Calculations on Mn₂TiSe₄ in #8 (at 300 K) with r2SCAN yield a lattice thermal conductivity κ_L of 1.5 W/mK, a lattice thermal conductivity without isotope scattering of 1.5 W/mK, a lattice thermal conductivity at a crystallite size of 100 nm of 1.2 W/mK, a phonon thermal diffusivity of 0.78 mm²/s, an isochoric heat capacity per unit volume of 1.88 MJ/(m³ K) and a mode-heat-capacity-weighted average anharmonic linewidth as a percentage of frequency of 4.0.